* Te₄Sb₃AsBr₄ (space group Cm, No. 8), lattice parameters set to Te₄Sb₃AsI₄ values: DFT (LDA) lowest ω_opt(Γ) (< 0 if imaginary) 39.88 1/cm
* In2Al3N5 (space group R3m), at 10 GPa: DFT-PBEsol lowest ω_opt(Γ) (< 0 if imaginary) 56.27 1/cm
* RbSnSb (space group R3m, No. 160): DFT-HSE06 lowest ω_opt(Γ) (< 0 if imaginary) 56.39 1/cm
* Y₅C (space group R3̄m, No. 166), lattice parameters set to La₅C values: r²SCAN+D3(BJ) lowest ω_opt(Γ) (< 0 if imaginary) 21.58 1/cm
* MgBeSbH (space group P3m1, No. 156): DFT-PBEsol lowest ω_opt(Γ) (< 0 if imaginary) 106.1 1/cm
* FrPtF₆ (space group R3̄m, No. 166), (0001) biaxial strain, ε = +1%: DFT-HSE06 (remark: doubtful: the cell isn't fully relaxed) lowest ω_opt(Γ) (< 0 if imaginary) 36.59 1/cm
* TlInTe₂ (space group I4̄m2, No. 119): DFT-PBEsol lowest ω_opt(Γ) (< 0 if imaginary) 27.55 1/cm
* MgRhNiIn (space group F-43m): DFT-HSE06 lowest ω_opt(Γ) (< 0 if imaginary) 149.9 1/cm
* Zr₄AuSnC₂ (space group P6̄m2, No. 187): DFT-PBEsol lowest ω_opt(Γ) (< 0 if imaginary) 56.38 1/cm, phonon-limited in-plane resistivity ρab at room temperature 32.89 μΩ cm, phonon-induced electrical resistivity in the c direction at room temperature 103.1 μΩ cm, λ 0.613, electronic MFP λe (T = 300 K) 3.967 nm
* CdHg₅S₂Te₄ (space group P3m1, No. 156): MACE-MPA-0 (machine-learned potential) lowest ω_opt(Γ) (< 0 if imaginary) 15.03 1/cm
* Ag₂PbBr₄ (space group C2/m, No. 12): DFT-r2SCAN (remark: doubtful: it relaxed to a cell whose proportions differ from the given one's by over 8%) lowest ω_opt(Γ) (< 0 if imaginary) 18.06 1/cm, orientationally averaged electronic relative permittivity εr,∞ 4.411, isotropically averaged refractive index n(λ → ∞) 2.100
* BeCd₄SeTe₄ (space group R3m, No. 160): PET-OMAD-S+D3(BJ) (machine-learned potential) lowest ω_opt(Γ) (< 0 if imaginary) 20.42 1/cm
* PbSnSSe (space group R3m, No. 160): DFT-r2SCAN lowest ω_opt(Γ) (< 0 if imaginary) -42.16 1/cm
* ScAg₂GaS₄ (space group I4̄, No. 82): DFT-r2SCAN lowest ω_opt(Γ) (< 0 if imaginary) 32.81 1/cm
* Ti2Mo2C3 (space group C2/m), +2.25% biaxial strain in the (001) plane: DFT-r2SCAN lowest ω_opt(Γ) (< 0 if imaginary) 173.6 1/cm
* CoPdAgIn (space group Pmmm, No. 47), applied [001]–[010] shear of +4.5%: DFT-r2SCAN lowest ω_opt(Γ) (< 0 if imaginary) 92.29 1/cm